With PBE+U, we obtain for Co3 Gd2 Sn5 (space group Ibam) a net magnetic moment of 1.4 μB per atom.